Calculated properties

Formula; System; Functional; Remark; Result
(-111) surface of monoclinic HfO₂, hydroxylated with 2.3 terminal and 2.3 bridging OH per nm²; reaction OH* + EtOH → OEt* + H2O (surface group's replacement), 1.31 nm² supercell; r2SCAN+rVV10; the saddle covers only part of the step; surface-normal dipole of the simulation cell at the TS minus that of the surface before reaction (positive outwards) 0.26 e Å
*AlH → *Al + *H on the mixed Al/Ru-terminated RuAl(110) surface; -; harmonic transition-state theory on r2SCAN+rVV10//rev-vdW-DF2; "the same calculation in rev-vdW-DF2 missed its lab check on barriers; the slab's lower magnetic state isn't used"; log₁₀(k_−1/s⁻¹), reverse step, per site with θ = 1 for each reacting adsorbate, T = 300 °C 11.0